* Ti3AlC(001)/m-HfO2(001)/Ti3AlC(001) MIM structure, added Al atom (bonded to 4 O at 1.77 to 1.82 Å; 2.8 Å into the monoclinic HfO2(001) from the electrode's outer plane) at Al on Hf's site (2.8 Å into the monoclinic HfO2(001) from the electrode's outer plane) in a stack: PBEsol ΔSCF on r2SCAN geometries (remark: atoms' shifts narrowly missed their lab check; one small model of the interface; the stack's own moments are left out) Al 2p BE (vs. EF, calibrated to one measured line) 75.22 eV
* amorphous indium gallium zinc oxide with an atomic ratio of In:Ga:Zn = 2:2:1, O atom (bonded to 1 In and 2 Ga; 2.63 Å from the defect) at interstitial H (charge -1; as H on metal; nearest metals In at 1.8 Å, In at 1.9 Å, Ga at 2.7 Å, Ga at 3.2 Å and In at 3.4 Å): HSE06 on r2SCAN geometries (remark: such values missed their lab check; a learned potential made the glass; usually not the lowest form at this charge) ¹⁷O NMR quadrupolar coupling parameter C_Q 5.17 MHz
* reaction NH3* + O* → NH2* + OH* on the Ru(0001) surface: harmonic transition-state theory on RPBE//rev-vdW-DF2 200 °C forward rate constant per site at unit coverages, log10(k/s⁻¹) 1.2, 300 °C forward rate constant per site at unit coverages, log10(k/s⁻¹) 3.2, 400 °C forward rate constant per site at unit coverages, log10(k/s⁻¹) 4.6, log₁₀(k_−1/s⁻¹), reverse step, per site with θ = 1 for each reacting adsorbate, T = 300 °C 9.1
* SiO2 (amorphous, OH surface density 4.1/nm²), etch step (*O)3SiF + MeOH(g) → (*O)2SiF(OCH3) + *OH (MeOH breaking the Si-O back bond), at the Si atom initially bonded to one F (1.58 Å) and three O (1.60, 1.61, 1.63 Å), 1.63 Å bond cleaved, 1.45 nm² surface cell: transition-state theory on RPBE//r2SCAN+rVV10 (remark: r2SCAN+rVV10 missed its lab check on barriers; one patch of a glass that a learned potential made; one site of one small amorphous model; the reference surface relaxed to a lower form; the surface is metastable, as it has a lower form) log10 of the reaction rate per free site in s⁻¹ from the gas phase at 1 Torr and 25 °C -21.1, log10 of the reaction rate per free site in s⁻¹ from the gas phase at 1 Torr and 250 °C -11.5, log10 of the reaction rate per free site in s⁻¹ from the gas phase at 1 Torr and 600 °C -6.3